Simulation summary

- OH-terminated amorphous HfO2 (6.7 OH nm⁻²), reaction [C2H5O]* + Hf(MeCp)2Me(OMe) → Me* + [C2H5O]Hf(MeCp)2(OMe) (Hf(MeCp)2Me(OMe) = methoxo(methyl)bis(methylcyclopentadienyl)hafnium) at a full inhibitor layer of ethanol (bound by EtOH + OH* → C2H5O* + H2O; 5.9 per nm²), surface cell area 1.19 nm²: HSE06-D3(BJ)//r2SCAN+rVV10 (remark: not checked against measurements; one patch of a glass that a learned potential made) reaction energy (from the separated reactants to the adsorbed products) -0.08 eV, reaction energy (from the separated reactants to the separated products) 0.61 eV
- bare TiN(100), reaction RuO4 → RuO4* (between the inhibitors) at a full inhibitor layer of 1-hexyne (bound by BuCCH → C6H9* + ½ H2; 5.6 per nm²), 1.78 nm² cell: optB88-vdW//r2SCAN+rVV10 (remark: not checked against measurements; other bonds change too; the inhibitors move aside, over an unknown barrier) reaction energy (from the separated reactants to the adsorbed products) -5.03 eV